DFT results

Q: What does LAK on r²SCAN geometries give for an O atom (bonded to 1 In, 1 Ga and 1 Zn; 3.13 Å from the defect) at an O vacancy (charge 0; the missing O was bonded to 1 In, 1 Ga and 1 Zn; nearest metals In at 1.6 Å, Ga at 1.7 Å, Zn at 1.8 Å, In at 3.7 Å and Zn at 4.0 Å) in amorphous InGaZnO4 of low density (4.75 g/cm³) (remark: such values missed their lab check; a learned potential made the glass)?
A: The quadrupole coupling C_Q of ¹⁷O is 4.40 MHz.